DFT results

- triclinic Cl3Nd7O17Se4 (P-1): r²SCAN density of states effective mass for electrons 5.0 m_e, effective density of states in the conduction band at room temperature 2.8e+20 cm⁻³, energy offset of the second conduction band from the first 0.05 eV, hole effective mass 12 m_e, valence band DOS mass 7.4 m_e, hole effective density of states (Nv) at room temperature 5e+20 cm⁻³
- Zr2AsP (P63/mmc): r²SCAN unscreened free-carrier plasma energy ħω_p 3.02 eV, lowest bare plasma energy over all polarisations 2.39 eV, lowest plasmon frequency 18.68 eV, solar absorptance αs (opaque) 46 %, luminous transmittance of a 10 nm thick film 26 %, spectral extent of optical hyperbolicity 0.00 eV
- triclinic Gd3Lu5O12 (P1): r²SCAN energy above the ground-state hull 9 meV per atom, cohesive energy of the solid 7.19 eV atom⁻¹, D_calc 8.76 g/cm3
- NaCaB5O6(OH)6·5H2O (P-1): r2SCAN + spin-orbit coupling SOC-induced valence-band spin splitting 0.00 meV, α (VB spin splitting) 0.00 eV Å, SOC-induced conduction-band spin splitting 0.00 meV, conduction band spin splitting parameter αc 0.00 eV Å
- rhombohedral Cr2InO6V (R3): r2SCAN+U energy above the ground-state hull 40 meV per atom, D_calc 5.77 g/cm3
- Tl2AcNpSe4 (P2/m): r2SCAN+rVV10 enthalpy of formation -1.5 eV atom⁻¹
- cubic Ca6NOSb2 (Fm-3m), 121Sb Mössbauer spectroscopy: r²SCAN Sb Mössbauer shift δ (w.r.t. InSb) 1.93 mm/s, quadrupole coupling eQV_zz at the Sb site 0.00 mm/s
- Zr8Sn4CN3 (P-3m1): r²SCAN zirconium 4d density of states at the Fermi energy per eV per zirconium atom 0.57, tin 5s density of states at the Fermi energy per eV per tin atom 0.031, tin 5p density of states at the Fermi energy per eV per tin atom 0.22, carbon 2p density of states at the Fermi energy per eV per carbon atom 0.054, nitrogen 2p density of states at the Fermi energy per eV per nitrogen atom 0.091
- orthorhombic BaCeS6Sn2 (Pmc21): r²SCAN net spin moment 0.1 Bohr magnetons per atom
- tetragonal Ag2HfPd5 (I4/mmm): r²SCAN calculated Eg^SOC 0.00 eV
- monoclinic Cu11NiY (C2/m): r²SCAN ε2^inter(0.5 eV) 120, ε2^inter(0.75 eV) 80, ε2^inter(1 eV) 40, ε2^inter(1.25 eV) 26, ε2^inter(1.5 eV) 20, ε2^inter(2 eV) 16
- cubic Al2CNb4 (Fd-3m): r²SCAN ε2^inter(0.5 eV) 67, ε2^inter(0.75 eV) 67, ε2^inter(1 eV) 44, ε2^inter(1.25 eV) 39, ε2^inter(1.5 eV) 34, ε2^inter(2 eV) 22
- Ba3GeS5 (Pnma): r2SCAN+rVV10 effective mass of electrons 0.90 m_e
- cubic Ba3In4Ir4 (I-43m): r²SCAN Ba 5p electron count per atom (filled states) 5.9, mean energy of the filled barium 5p states measured from the Fermi level -13.73 eV, Ir 5d electron count per atom (filled states) 8.2, mean energy of the filled iridium 5d states measured from the Fermi level -2.37 eV, In 5s electron count per atom (filled states) 1.4, mean energy of the filled indium 5s states measured from the Fermi level -5.62 eV
- Na3Zn2PdO6 (C2/m): r²SCAN avg. Bader charge (Na) 0.86 e, avg. Bader charge (Zn) 1.36 e, avg. Bader charge (Pd) 1.50 e, avg. Bader charge (O) -1.13 e
- triclinic Cl8H2NaNp (P-1): r2SCAN+rVV10 shear modulus 4.9 GPa, Young's modulus of elasticity 12.7 GPa, Poisson ratio 0.29, D_calc 3.02 g/cm3, modulus of hydrostatic compression 9.9 GPa, universal anisotropy factor AU 2.9
- K2TbYTe4 (P2/m): r2SCAN+rVV10 main component Vzz of the EFG tensor at Y 0.039 ×10²¹ V/m², asymmetry parameter of the electric field gradient at Y 0.34
- tetragonal Ga2La4N (I4/mmm): r²SCAN DOS(EF) 0.60 per eV per atom
- tetragonal CoO5Sr3 (I4/mcm): r2SCAN+U largest sphere-integrated spin magnetisation 2.94 Bohr magnetons
- NiPdSe2 (P-1): r²SCAN average Bader volume of Ni 12.1 Å³, average Bader volume of Pd 20.3 Å³, average Bader volume of Se 25.4 Å³
- tetragonal LaNiPdSn2 (P4/nmm): r²SCAN DOS(EF) 0.56 per eV per atom
- orthorhombic Cl5K2LiMg (Cmc21): r2SCAN + spin-orbit coupling SOC-induced valence-band spin splitting 0.00 meV, SOC-induced conduction-band spin splitting 0.00 meV
- C6H3KN2O4 (Cc): r2SCAN+rVV10 shear modulus 12.2 GPa, Young's modulus of elasticity 32.4 GPa, Poisson ratio 0.33, D_calc 1.92 g/cm3, modulus of hydrostatic compression 21.0 GPa, universal anisotropy factor AU 33
- rhombohedral Cs4Se9Sn3Sr (R3): r2SCAN+rVV10 average Bader volume of Cs 39.1 Å³, average Bader volume of Sr 20.0 Å³, average Bader volume of Sn 21.3 Å³, average Bader volume of Se 39.2 Å³
- tetragonal Al8HfMn4 (I4/mmm): r²SCAN first-neighbor distance r(Mn–Al) 2.53 Å, first-neighbor distance r(Hf–Al) 2.92 Å
- monoclinic AsMnO6Pd (C2/c): r2SCAN+U shifted to the HSE06 gap calculated energy difference ΔE (absorption onset minus band gap) 0.04 eV, direct-transition absorption onset at α = 10 × 10⁴ cm⁻¹ 1.90 eV, optical absorption coefficient for vertical transitions at a wavelength of 589 nm 9.4 per μm, maximum theoretical PV efficiency for a 0.5-micrometer-thick absorber (direct absorption only) 28.9 %
- hexagonal AuNa2P2Rb3 (P63/mmc): r2SCAN+rVV10 avg. Bader charge (Rb) 0.70 e, avg. Bader charge (Na) 0.79 e, avg. Bader charge (Au) -0.69 e, avg. Bader charge (P) -1.50 e
- monoclinic AmCs4O4 (C2/m): r²SCAN electron effective mass me* along the b direction 1.6 m_e, me* at 3° from a 26 m_e
- Ba2GeTe2F2 (P-4m2): r2SCAN+rVV10 enthalpy of formation -2.4 eV atom⁻¹
- rhombohedral Lu4O9Sr3 (R3): r²SCAN first-order pressure coefficient of the electronic gap 17.9 meV/GPa, calculated derivative of the band gap with respect to ln V -2.28 eV, calculated volume deformation potential of the minimum direct band gap -2.28 eV, modulus of hydrostatic compression 127 GPa
- C10H20Cl2CuN4O10 (P-1): r2SCAN+rVV10 shifted to the HSE06 gap direct-transition absorption onset at α = 1 × 10⁴ cm⁻¹ 3.95 eV, calculated energy difference ΔE (absorption onset minus band gap) 0.26 eV, direct-transition absorption onset at α = 10 × 10⁴ cm⁻¹ 5.51 eV, optical absorption coefficient for vertical transitions at a wavelength of 589 nm 0.00 per μm, maximum theoretical PV efficiency for a 0.5-micrometer-thick absorber (direct absorption only) 0.2 %
- tetragonal AgNiZn6 (P4/mmm): r²SCAN elastic stiffness C11 137 GPa, elastic stiffness C12 109 GPa, elastic stiffness C13 103 GPa, elastic stiffness C33 139 GPa, elastic stiffness C44 62.9 GPa, elastic stiffness C66 70.0 GPa